Calculations on BaThF<sub>6</sub> (space group No. 225) with PET-MAD-S 1.6 (machine-learned potential) yield an E<sub>f</sub> of -4.28 eV per atom. Calculations on InAlTe<sub>3</sub> (space group No. 11) with HSE06 yield an E<sub>f</sub> of -0.46 eV per atom. Calculations on PtAg<sub>5</sub> (space group No. 187) with SCAN (remark: doubtful: it includes the strain energy of another functional's geometry) yield an E<sub>f</sub> of -0.01 eV per atom. With PBEsol, we obtain for Zr2Au (space group C2/m) an E<sub>f</sub> of -0.45 eV per atom. With HSE06, we obtain for V<sub>2</sub>Ir<sub>3</sub>Si (space group No. 123) (remark: doubtful: it includes the strain energy of another functional's geometry) an E<sub>f</sub> of -0.67 eV per atom. With PET-OMat-S (machine-learned potential), we obtain for HfFeCoGa (space group F-43m) an E<sub>f</sub> of -0.39 eV per atom. Calculations on Hf7Ir (space group I4/mmm) with PET-OMat-S (machine-learned potential) yield an E<sub>f</sub> of -0.14 eV per atom. With PET-OMat-S (machine-learned potential), we obtain for ordered SnS<sub>0.25</sub>Se<sub>0.5</sub>Te<sub>0.25</sub> (space group No. 25) an E<sub>f</sub> of -0.38 eV per atom. Calculations on Cs2Al2SeS3 (space group Pm) with rev-vdW-DF2 yield an E<sub>f</sub> of -1.41 eV per atom. Calculations on Y<sub>2</sub>PdAg (space group No. 123) with r2SCAN+SOC yield an E<sub>f</sub> of -0.62 eV per atom. Calculations on BaZn<sub>2</sub>SiSn (space group No. 107) with HSE06 yield an E<sub>f</sub> of -0.35 eV per atom. With LDA, we obtain for CdGa<sub>2</sub>SiO<sub>6</sub> (space group No. 164) (remark: doubtful: it includes the strain energy of another functional's geometry) an E<sub>f</sub> of -1.88 eV per atom. Calculations on ordered ZnS<sub>0.75</sub>Se<sub>0.25</sub> (space group No. 139) with LAK yield an E<sub>f</sub> of -0.65 eV per atom. Calculations on SrCuGe (space group No. 187) with r2SCAN yield an E<sub>f</sub> of -0.46 eV per atom. Calculations on Ti<sub>3</sub>Li (space group No. 123) with r2SCAN yield an E<sub>f</sub> of 0.17 eV per atom. Calculations on In2AlAs3 (space group P3m1) with r2SCAN yield an E<sub>f</sub> of -0.45 eV per atom. With PET-OMat-S (machine-learned potential), we obtain for CuInGeS<sub>4</sub> (space group No. 82) an E<sub>f</sub> of -0.43 eV per atom. With HSE06, we obtain for ordered TiW<sub>0.25</sub>Mo<sub>0.75</sub>C (space group No. 160) an E<sub>f</sub> of -0.45 eV per atom. With LDA, we obtain for HfNi5 (space group F-43m) an E<sub>f</sub> of -0.38 eV per atom. With r2SCAN, we obtain for Cs3SeO4H (space group P-43m) an E<sub>f</sub> of -1.25 eV per atom. Calculations on In<sub>5</sub>GaAs<sub>3</sub>P<sub>3</sub> (space group No. 156) with HSE06 (remark: doubtful: it includes the strain energy of another functional's geometry) yield an E<sub>f</sub> of -0.35 eV per atom. Calculations on WRh (space group No. 51) with HSE06 (remark: doubtful: it includes the strain energy of another functional's geometry) yield an E<sub>f</sub> of -0.19 eV per atom. Calculations on ordered Ta<sub>1.5</sub>Nb<sub>2.5</sub>Au (space group No. 38) with PBEsol yield an E<sub>f</sub> of -0.07 eV per atom. With SOGGA, we obtain for ordered AuIn<sub>0.5</sub>Al<sub>1.5</sub> (space group No. 115) an E<sub>f</sub> of -0.32 eV per atom.